Computed values

Task: estimate the GGA-PBEsol result for ZnTeO4 (P2/c, no. 13).
Answer: enthalpy of formation -1.16 eV per atom